compound; symmetry; theory; average volume per atom [A^3/atom]
copper aluminum silicide Cu₈AlSi₂; Immm, no. 71; DFT (r2SCAN); 12
CeAu₂Al₂ intermetallic; P4/nmm, no. 129; DFT (r2SCAN); 20